{"formula": "BiSbS3", "sg": "Pnma", "xc": "HSE06+D3", "E_f [eV per atom]": -0.37}